According to PBEsol, an As_{i} center in bromellite (BeO) (charge state +3) has a distance from As to Be (the nearest Be) of 2.11 Å and a stretching force constant between As and Be (the nearest Be) of 10.1 eV/Å².